{"formula": "CdNTe3", "sg": "C2/m", "xc": "RPBE+D3", "density of electronic states g(E) within roughly 0.2 eV on either side of the Fermi level [states/eV per atom]": 0.489}